With SevenNet-l3i5 (machine-learned potential), we obtain for Au2ZrCl6 (P-3m1) (remark: doubtful: it relaxed to a cell whose proportions differ from the given one's by over 8%) an energy of formation of -1.0 eV/atom.
With PBEsol, we obtain for NaIrS2 (P63/mmc) an energy of formation of -0.7 eV/atom.
Calculations on Ga3Al2As4Sb (R3m) with PET-OMat-S (machine-learned potential) yield an energy of formation of -0.3 eV/atom.
With PET-OMAD-S (machine-learned potential), we obtain for SnGeSi8C2 (Cm) an energy of formation of 0.4 eV/atom.
With r²SCAN, we obtain for Rb3Cr3Te5S (Cm) an energy of formation of -0.8 eV/atom.
With SG4, we obtain for Cu2HgSnSTe3 (Cm) an energy of formation of -0.1 eV/atom.
Calculations on Au2CuSn (R3m) with HSE06 yield an energy of formation of 0.0 eV/atom.
Calculations on Sr2CdCu (R3m) with MACE-MPA-0 (machine-learned potential) yield an energy of formation of -0.1 eV/atom.
Calculations on In3GaN2As2 (Cm) with r²SCAN yield an energy of formation of -0.1 eV/atom.
With MS-B86bl, we obtain for InSnSb (F-43m) an energy of formation of 0.1 eV/atom.
With AM05, we obtain for AgNiTe2 (R-3m) an energy of formation of -0.1 eV/atom.
With MS-PBEl, we obtain for Pt3In (P63/mmc) (remark: doubtful: it includes the strain energy of another functional's geometry) an energy of formation of -0.3 eV/atom.
Calculations on CdC2N2Se2 (C2/c) with r²SCAN yield an energy of formation of 0.2 eV/atom.
With BLYP, we obtain for TiMo2Al9 (Fmmm) (remark: doubtful: it includes the strain energy of another functional's geometry) an energy of formation of -0.3 eV/atom.
With r²SCAN, we obtain for Sr3Ga2O6 (I4/mmm) an energy of formation of -2.7 eV/atom.
Calculations on TaCu2Zn3 (P4/mmm) with HSE06 (remark: doubtful: it includes the strain energy of another functional's geometry) yield an energy of formation of -0.1 eV/atom.
Calculations on GaAl3Sb3As (Pmm2) with PET-MAD-S 1.6 (machine-learned potential) yield an energy of formation of -0.3 eV/atom.
With MS0, we obtain for NbTaW (Imma) an energy of formation of 0.0 eV/atom.
Calculations on Cs2Se (Fm-3m) with PET-OMat-S+D3(BJ) (machine-learned potential) yield an energy of formation of -1.1 eV/atom.
Calculations on ZrPbTe (P4/nmm) with MS0 yield an energy of formation of -0.6 eV/atom.
Calculations on LuTaP2 (P63/mmc) with r2SCAN+rVV10 yield an energy of formation of -1.3 eV/atom.
Calculations on TiSi (Cmcm) with r²SCAN yield an energy of formation of -0.8 eV/atom. When TiSi (orthorhombic, Pnma) is measured, the formation enthalpy is -39.2 kcal/mol.
With vdW-DF-cx, we obtain for AuCuAg (P3m1) an energy of formation of 0.0 eV/atom.
With PBEsol, we obtain for LaPtSb (P63/mmc) an energy of formation of -1.2 eV/atom.